DFT results

We ran HSE06 on the N self-interstitial in luzonite-type In<sub>0.25</sub>Ga<sub>0.75</sub>N and found that its (+2/+1) thermodynamic transition level above the valence band edge is 0.66 eV, its (+2/+1) thermodynamic transition level below the conduction band edge is 1.48 eV, its (+1/0) thermodynamic transition level above the valence band edge is 1.65 eV and its (+1/0) thermodynamic transition level below the conduction band edge is 0.49 eV.
When Si on N's site in Mg4P6N12S (I-43m) is calculated with HSE06, the (0/-1) thermodynamic transition level above the valence band edge is 3.96 eV and the (0/-1) thermodynamic transition level below the conduction band edge is 2.39 eV.
When a N atom occupying a S lattice site in Cu<sub>2</sub>InGaS<sub>4</sub> (#82) is calculated with DD-RSH-CAM, the (0/-1) thermodynamic transition level above the valence band edge is 1.42 eV and the (0/-1) thermodynamic transition level below the conduction band edge is 0.82 eV.
When an Al atom occupying a Zn lattice site in ordoñezite (zinc antimonate) is calculated with HSE06, the (+1/0) thermodynamic transition level above the valence band edge is 2.74 eV and the (+1/0) thermodynamic transition level below the conduction band edge is 0.03 eV.
We ran HSE06 on Ni on Ge's site in Be2Ge2As3P (C2) and found that its (-1/-2) thermodynamic transition level above the valence band edge is 0.85 eV and its (-1/-2) thermodynamic transition level below the conduction band edge is 0.48 eV.
We ran r²SCAN with HSE06 band edges on N on O's site in CaIn2O4 (Fd-3m) and found that its (0/-1) thermodynamic transition level above the valence band edge is 2.19 eV and its (0/-1) thermodynamic transition level below the conduction band edge is 1.37 eV.
When a Li atom occupying a Sr lattice site in rocksalt strontium sulfide is calculated with DD-RSH-CAM, the (+1/-1) thermodynamic transition level above the valence band edge is 0.99 eV and the (+1/-1) thermodynamic transition level below the conduction band edge is 3.28 eV.
When antisite As on the Al sublattice in luzonite Ga<sub>0.75</sub>Al<sub>0.25</sub>As is calculated with HSE06, the (+2/+1) thermodynamic transition level above the valence band edge is 0.68 eV, the (+2/+1) thermodynamic transition level below the conduction band edge is 0.98 eV, the (+1/0) thermodynamic transition level above the valence band edge is 1.08 eV and the (+1/0) thermodynamic transition level below the conduction band edge is 0.58 eV.